First-principles data

AgFe2Cl6 (space group C2)
functional: HSE06 hybrid DFT
maximum absolute site-projected moment within Fe spheres: 3.90 Bohr magnetons
maximum absolute site-projected moment within Cl spheres: 0.17 Bohr magnetons

NiZrTeO6 (space group P-31c)
functional: HSE06 hybrid DFT
maximum absolute site-projected moment within Ni spheres: 1.77 Bohr magnetons

Na3Sc2RuO6 (space group C2/m)
functional: HSE06 hybrid DFT
maximum absolute site-projected moment within Ru spheres: 0.68 Bohr magnetons

Co3F8·2H2O (space group P-1)
functional: HSE06 hybrid DFT
maximum absolute site-projected moment within Co spheres: 3.20 Bohr magnetons
maximum absolute site-projected moment within F spheres: 0.11 Bohr magnetons

CsLi2Cu2Br6 (space group P-1)
functional: HSE06 hybrid DFT
maximum absolute site-projected moment within Cu spheres: 0.31 Bohr magnetons

CsPbFe2Br8 (space group Cm)
functional: HSE06 hybrid DFT
maximum absolute site-projected moment within Fe spheres: 3.92 Bohr magnetons
maximum absolute site-projected moment within Br spheres: 0.14 Bohr magnetons

NaCrGe2O6 (space group C2/c)
functional: HSE06 hybrid DFT
maximum absolute site-projected moment within Cr spheres: 2.45 Bohr magnetons

Ba3Ta2N5F2 (space group I4/mmm)
functional: HSE06 hybrid DFT
maximum absolute site-projected moment within N spheres: 0.18 Bohr magnetons

KCaVCl6 (space group P-31c)
functional: HSE06 hybrid DFT
maximum absolute site-projected moment within V spheres: 1.76 Bohr magnetons

Cs2Hg3ZnF12 (space group R-3m)
functional: HSE06 hybrid DFT
maximum absolute site-projected moment within Hg spheres: 0.20 Bohr magnetons
maximum absolute site-projected moment within F spheres: 0.12 Bohr magnetons

ZnMnCr2O6 (space group R3)
functional: HSE06 hybrid DFT
maximum absolute site-projected moment within Mn spheres: 2.75 Bohr magnetons
maximum absolute site-projected moment within Cr spheres: 2.47 Bohr magnetons

Au2Cl3 (space group Fdd2)
functional: HSE06 hybrid DFT
maximum absolute site-projected moment within Au spheres: 0.27 Bohr magnetons
maximum absolute site-projected moment within Cl spheres: 0.11 Bohr magnetons